DFT results

| crystal | space group | system | functional | remark | result |
|---|---|---|---|---|---|
| ordered CaNi₂P₀.₅As₁.₅ | P-4m2 | Se substitutional on P, 1/4 substitution | SG4 | - | D(E) averaged from about 0.4 eV below to about 0.4 eV above E_F 0.563 states/eV per atom |
| AgFeI₄ | I-4 | - | PBEsol+SOC | not the ground state; doubtful: the moment doesn't fit the electron count, so bands are partly filled on this k-mesh | maximum atom-resolved spin moment 3.452 Bohr magnetons; largest magnitude of the atomic orbital moment μ_L 0.123 Bohr magnetons |
| FeRhNi₂(100) surface | I4/mmm | film thickness 8.9 Å | LDA | - | D(E) averaged from about 0.2 eV below to about 0.2 eV above E_F 1.298 states/eV per atom; spin polarization ratio near the Fermi energy -21.45 %; maximum atom-resolved spin moment 3.000 Bohr magnetons |
| Ti2ZrMoC4 | R3m | (11-20) surface, 6.2 Å film | r2SCAN+D3(BJ) | - | surface energy per unit area 3.6 J/m^2 |
| 4H-SiC | - | Ag substitutional on Si (site 1 of 2), 1/16 substitution | DD-RSH-CAM | - | calculated highest occupied to lowest unoccupied eigenvalue gap 0.000 eV |
| ordered AlAs₀.₇₅Sb₀.₂₅ | Amm2 | P substitutional on Sb, 1/4 substitution | HSE06 | - | calculated maximum bandgap in the neighbourhood of the Fermi energy 1.634 eV; calculated highest occupied to lowest unoccupied eigenvalue gap 1.634 eV |
| AuCu3-type YbIn₃(111) surface | - | film thickness 7.9 Å | HSE06 | - | calculated energy band gap 0.0 eV |
| RbSb | P2₁/c | S substitutional on Sb (8-fold site), 1/16 substitution | PBEsol | - | cell spin magnetic moment 1 Bohr magnetons; maximum atom-resolved spin moment 0.219 Bohr magnetons |
| Ag₈Cu | P-1 | - | TM | - | D(E) averaged from about 0.2 eV below to about 0.2 eV above E_F 0.260 states/eV per atom |
| Pb3Zr2TiO9 | Amm2 | Sb substituting for Zr, 1 in 4 | HSE06 | - | calculated maximum bandgap in the neighbourhood of the Fermi energy 2.895 eV; calculated highest occupied to lowest unoccupied eigenvalue gap 0.000 eV |
| AlNbO₄ | P2 | P substitutional on O (site 4 of 6), 1/24 substitution | PBEsol | - | substitution energy 6.0 eV |
| InBiS₂ | C2/m | - | SevenNet-l3i5 (machine-learned potential) | - | K_0 50 GPa |